- O-deficient, Nd-doped monoclinic HfO2 (P21/c), 6.25% of cation sites holding Nd and 1.56% of O sites empty for charge neutrality, zero stress, one Hf30Nd2O63 special quasirandom structure (SQS): r2SCAN+rVV10 average dynamical charge of Nd, Born (transverse) 4.13 e, average dynamical charge of Hf, Born (transverse) 5.11 e, average dynamical charge of O, Born (transverse) -2.57 e
- vacancy-compensated Nd-doped Pca2₁ HfO2, Nd on 6.25% of cation sites and vacancies on 1.56% of O sites, (001) thin film under -2% biaxial strain, one quasirandom Hf30Nd2O63 supercell: r2SCAN+rVV10 average dynamical charge of Nd, Born (transverse) 4.19 e, average dynamical charge of Hf, Born (transverse) 5.18 e, average dynamical charge of O, Born (transverse) -2.60 e